DFT results

* first transition state in the aqueous oxidation of the Ge-Si bond of Ge(OH)-Si at a corner of a ten-atom cage cut from silicon and capped with H, as on a (111) face, with Si elsewhere (a cluster model of SiGe) by H2O2, 3 further explicit waters, etchant at 1 mol/L, multistep oxidation; at this point: Si-O forms and 3 H transfers: B3LYP-D4/C-PCM Ge–Si distance to the leaving group 2.406 Å, absolute value of the imaginary frequency 594 cm^-1